DFT results

PET-OMat-S (machine-learned potential) run on HgMg3Te4 [Pmm2] finished: incompressibility = 34 GPa
MACE-MPA-0 (machine-learned potential) run on orthorhombic Zr6NO2 [Pnnm] finished: incompressibility = 173 GPa
MACE-MPA-0 (machine-learned potential) run on hexagonal WNi3 [P6_3/mmc] finished: incompressibility = 216 GPa
SevenNet-l3i5 (machine-learned potential) run on BaCaHgBi2 [Cmc21] finished: incompressibility = 27 GPa